First-principles data

Formula & Symmetry & Case & Method & Remark & Result \\
\hline
geikielite (MgTiO$_3$) & R-3 & Na-on-Ti substitution, site fraction 1/8 & r²SCAN & - & substitution energy E$_{sub}$ 11.3 eV \\
β-FeSi$_2$ & - & Pd-on-Si substitution (site 2 of 2), site fraction 1/16 & HSE06 & - & substitution energy E$_{sub}$ 2.4 eV \\
ordered In$_{0.2}$Ga$_{0.8}$P$_{0.2}$Sb$_{0.8}$ & R3m & neutral native Ga interstitial, 30-atom supercell, elemental reference states & r²SCAN-L & doubtful: it includes the strain energy of another functional's geometry & defect formation energy 1.8 eV \\
Y$_8$GaSb$_3$Te$_4$ & R-3m & Sn-on-Sb substitution, site fraction 1/6 & r²SCAN & - & cell parameter a 8.725 angstrom; lattice parameter c 21.47 angstrom; doped-site bond distance d$_{avg}$, averaged over the 6 nearest neighbours 3.022 angstrom; relative variation of the volume per atom 0.279 % \\
Sc$_7$Ge$_2$Te$_2$ & Imm2 & (010) facet, 6.9 Å thick film & optB88-vdW & doubtful: it includes the strain energy of another functional's geometry & surface energy per unit area 1.6 J/m^2 \\
HfTaS3Se & No. 6 & - & rVV10 & - & lowest zone-center optical phonon frequency (negative if imaginary) 69.42 cm-1 \\
NpAl4 & Imma & (100) surface, 6.6 Å film & SOGGA & not the ground state; doubtful: the run may have ended in a false, metastable or unconverged electronic or spin state & mean density of states in a window of roughly ±0.2 eV centred on E$_F$ 2.126 states/eV per atom; spin polarization ratio near the Fermi energy 47.96 % \\
NbMoS3Se & Cm & P substituting for Se (next to 3 Mo), 1 in 6 & HSE06+D3(BJ) & - & substitution energy E$_{sub}$ 1.5 eV \\
Cd2Pb2PAs3 & C2 & - & PBEsol & - & elastic-constant Debye temperature T$_D$ 191.7 K \\
TaW$_4$Mo & P-3m1 & - & PBEsol & - & single-crystal elastic constant C33 473.8 GPa; single-crystal elastic constant C44 152.0 GPa; Poisson's ratio (Voigt–Reuss–Hill average) 0.297; isotropic aggregate V$_P$ 5.255 km/s; aggregate shear-wave velocity V$_S$ 2.826 km/s; elastic-constant Debye temperature T$_D$ 373.8 K \\
Ru3Ir & P-6m2 & (11-20) surface, 6.7 Å film & HSE06 & - & E$_{vac}$ − E$_F$ 4.6 eV \\
ordered Cd$_{0.5}$Hg$_{0.5}$S$_{0.5}$Se$_{0.5}$ & P3m1 & (11-20) facet, 10.6 Å thick film & PBEsol & - & avg. NN distance r$_{NN}$ 2.522 angstrom; height difference between the highest and lowest nuclei in the film 9.057 angstrom; closest atom–atom distance 2.435 angstrom \\